{"compound": "Ta₂Ni₄Al₃Ge₃", "space_group": "#139", "method": "r²SCAN", "DOS near E_F (about ±0.4 eV) [states/eV per atom]": 0.292, "ω_max(Γ) of the simulation cell [cm^-1]": 328.6, "E_mix (ref. TaNi₂Al₃ and TaNi₂Ge₃, both P4/mmm) [meV per atom]": -32.41}
{"compound": "tetragonal MgF₂", "system": "shear strain of +1.5% between the [001] and [110] directions", "experimental value": "unstrained MgF2 (P42/mnm): band gap 12.2 eV", "method": "HSE06@PBE", "calculated E_gap [eV]": 9.34}
{"compound": "GaAlN₂", "space_group": "#166", "system": "pressure: 6 GPa", "method": "r²SCAN", "mean atomic volume [Å^3/atom]": 8.6}
{"compound": "LaMgNi2Ga2", "space_group": "C2/m", "method": "HSE12s", "DOS near E_F (about ±0.4 eV) [states/eV per atom]": 0.494}
{"compound": "L12 TiNi₃", "method": "PBEsol+DMFT", "maximum PM-phase persistent d-shell moment [μ_B]": 0.110, "largest instantaneous d-electron local moment [μ_B]": 1.611, "quasiparticle mass enhancement": 1.192}
{"compound": "D019 Fe₃Sn", "system": "under uniaxial strain of +1% in the [11̄00] direction", "method": "PBEsol", "min. optical phonon freq. at Γ (imag. as negative) [cm^-1]": 107.1}
{"compound": "AlO", "space_group": "#139", "method": "optB88-vdW", "mean atomic volume [Å^3/atom]": 13.3}
{"compound": "Cd₄SSeTe₂", "space_group": "#160", "system": "+0.5% equibiaxial strain in (0001)", "method": "r²SCAN", "min. optical phonon freq. at Γ (imag. as negative) [cm^-1]": 24.16}